Computed values

We ran Boltzmann equation in r²SCAN on double perovskite MgLa2GeO6 and found that its wave-like tunneling fraction of the lattice thermal conductivity at 300 K from the Boltzmann transport equation with r2SCAN is 12.41 %, its κL anisotropy (max/min) at 300 K from the r²SCAN phonon BTE is 1.39, its κ_lat along the lowest-conductivity axis (T = 300 K, r²SCAN) is 2.73 W m-1 K-1, its r2SCAN BTE mode-averaged phonon linewidth normalized by frequency at 300 K is 2.88 % and its average lattice thermal conductivity at 300 K from the Boltzmann transport equation with r2SCAN is 3.09 W m-1 K-1.
When MnNiCuO4 (Imma) is calculated with Boltzmann equation in the hybrid HSE06, the wave-like tunneling fraction of κL at 300 K from the Boltzmann transport equation with HSE06 is 9.53 % and the mean ratio of phonon linewidth to phonon frequency at 300 K from the Boltzmann equation with HSE06 force constants is 3.69 %.
When Ta5W (C2/m) is calculated with revTPSS, the total magnetic moment per atom is 0.00 μ_B/atom.
We ran r2SCAN on Mn2PdS4 (Fd-3m) and found that its site magnetic moment (max.) is 3.41 Bohr magnetons, its saturation magnetization is 0.57 T, its Fermi-level spin polarization magnitude is 77 % and its ferromagnetic stabilization energy relative to the lowest competing magnetic order is 51 meV per magnetic atom.